Compound & Space group & Method & Result \\
\hline
Ce1 S8 Zr4 & R$\bar{3}$m & DFT-r2SCAN & magnetic moment 0.0 μB per atom \\
Au1 O8 P2 Sb1 & C2/m & DFT-r2SCAN & volume 15 Å³ per atom \\
Ge1 Rh1 Se4 & C2/m & r2SCAN+rVV10 & selenium 4p band centre (filled states only, Fermi level at zero) -3.04 eV \\
Co1 Cr1 Ga1 O4 & P4$_1$22 & r2SCAN+U & hole effective mass in the ab plane 7.2 mₑ; effective hole mass along the crystallographic c axis 6.0 mₑ \\
Ag3 Al3 Zn1 & R3m & DFT-r2SCAN & CIELAB lightness L* 89; color coordinate a* 0.00; colour coordinate b* 0.00; CIELAB chroma C* 1 \\
NH4Be2(BO3)F2 & R3 & r2SCAN+rVV10 & bulk modulus B 59 GPa \\
Cr1 F6 Ni1 & R$\bar{3}$ & r2SCAN+U shifted to the HSE06 gap & calculated absorption onset relative to the band gap 0.11 eV; direct absorption onset at α = 10 μm⁻¹ 3.08 eV; direct absorption coefficient at 589 nm 0.00 per μm; ideal solar cell efficiency for a 0.5 μm thick absorber with direct absorption only 8.6 % \\
Ac1 Ni1 O6 Ru1 & P312 & r2SCAN+U & principal component of the electric field gradient at the ruthenium site 4.22 ×10²¹ V/m²; EFG asymmetry parameter η at the Ru site 0.00; Ru NQCC (absolute value) 46.9 MHz; highest NQR transition frequency for Ru 14.1 MHz; principal component of the electric field gradient at the oxygen site -7.92 ×10²¹ V/m²; EFG asymmetry parameter η at the O site 0.90 \\
Al1 Pt6 Ti1 & P4/mmm & DFT-r2SCAN & density of states at the Fermi energy including spin-orbit interaction 0.46 per eV per atom; cohesive energy including spin-orbit coupling 5.71 eV per atom \\
Au1 Rh1 S2 & P2/c & DFT-r2SCAN & average Bader volume per Au atom 24.2 Å^3; average Bader volume per Rh atom 13.9 Å^3; average Bader volume per S atom 18.0 Å^3 \\
Br4 Cl2 Tl2 V1 & C2/m & r2SCAN+U+rVV10 & mean Bader charge on thallium atoms 0.74 e; mean Bader charge on vanadium atoms 1.81 e; mean Bader charge on bromine atoms -0.55 e; mean Bader charge on chlorine atoms -0.55 e \\
C$_6$H$_8$I$_4$N$_4$Pb & C2/c & DFT-HSE06 & calculated bandgap energy 2.3 eV \\
O1 Pd1 Sc2 Y1 & P4/mmm & DFT-r2SCAN & ΔH$_f$ -1.6 eV per atom \\
Al4 Ni1 Pt1 Sr2 & Amm2 & DFT-r2SCAN & DOS at E$_F$ 0.47 per eV per atom \\
Cu1 La2 Sn3 & Cm & DFT-r2SCAN & first-neighbor distance r(Cu–Sn) 2.63 Å; first-neighbor distance r(La–Sn) 3.25 Å \\
Ni1 O6 Sr3 Tl1 & C2/c & r2SCAN+U & average nickel spin moment with its induced spin polarisation included 1 μB \\